First-principles data

- orthorhombic elemental iodine: hybrid DFT (HSE06) calculated minimum direct band gap 2.08 eV [experiment: band gap 1.3 eV]